DFT results

## LaNbVO6 (C2, #5)
r²SCAN+U results
total magnetic moment per atom: 0.11 μ_B/atom

## Sr8NiMn2N8 (C2/m, #12)
r2SCAN results
total magnetic moment per atom: 0.11 μ_B/atom

## C12H20N12Na2NiO18 (P-1, #2)
r²SCAN+rVV10 results
total magnetic moment per atom: 0.00 μ_B/atom

## Rb2CeYSe4 (P2/m)
r²SCAN+rVV10 results
total magnetic moment per atom: 0.00 μ_B/atom

## NaEuAlH6 (F-43m)
r2SCAN results
total magnetic moment per atom: 0.78 μ_B/atom

## PuRu2SiC (Cmcm, #63)
r2SCAN results
total magnetic moment per atom: 0.00 μ_B/atom

## K2LaPu3O12 (C2/m, #12)
r²SCAN+U results
total magnetic moment per atom: 0.17 μ_B/atom

## Mn2NbGa (Fm-3m, #225)
r2SCAN results
total magnetic moment per atom: 1.39 μ_B/atom

## Sr6Bi2AsS (P2_1/c, #14)
r²SCAN+rVV10 results
total magnetic moment per atom: 0.10 μ_B/atom

## RbNpVO6 (C2, #5)
r2SCAN results
total magnetic moment per atom: 0.11 μ_B/atom

## Fe2NiPd (P4/mmm)
r2SCAN results
total magnetic moment per atom: 1.75 μ_B/atom

## Rb2Co(H2P2O7)2·2H2O (P-1)
r²SCAN+U results
total magnetic moment per atom: 0.10 μ_B/atom